Q: What does r²SCAN+rVV10 give for the ligand transfer F* + Zn(CH3)2 → CH3* + ZnF(CH3), which hands CH3 to a top Zn atom (originally bonded to 4 F and 1 O) on fluorinated wurtzite ZnO(10-10), with 11.9 F per nm² (1.34 nm² cell) (remark: other bonds change too; the surface is metastable, as it has a lower form)?
A: The length of the new C-Zn bond in the product is 1.95 Å.

Task: estimate the r²SCAN+rVV10 result for the reaction AlMe2* → AlMe* + Me* (further dissociation; following AlMe3 → AlMe2* + Me*; the grafted Al is bonded to two O of the surface) on bare amorphous InGaZnO4 (in-plane supercell area 1.16 nm²) (remark: one patch of a glass that a learned potential made).
Answer: length of the new C-Zn bond in the product 2.22 Å